Simulation summary

* H-covered GaN(0001)-2×2 with N adatoms, neutral S atom on N's site, 1.05 nm² cell: r2SCAN+rVV10 (remark: this method missed its lab check; includes a rearrangement of the surface; may include the trapping of the dopant's carrier; the polar slab has an unscreened field) segregation energy from the sixth atomic layer to an adatom's place (negative if favourable) -1.88 eV, segregation energy from the sixth atomic layer to the second atomic layer (negative if favourable) -2.97 eV
* clean GaN(000-1)-2×2 with Ga adatoms, neutral Si atom on Ga's site, 1.05 nm² cell: r2SCAN+rVV10 (remark: this method missed its lab check; the polar slab has an unscreened field; the reference has a trapped carrier, so it depends on that one's depth) segregation energy from the sixth atomic layer to an adatom's place (negative if favourable) 1.42 eV, segregation energy from the sixth atomic layer to the second atomic layer (negative if favourable) -0.84 eV, segregation energy from the sixth atomic layer to the fourth atomic layer (negative if favourable) -0.12 eV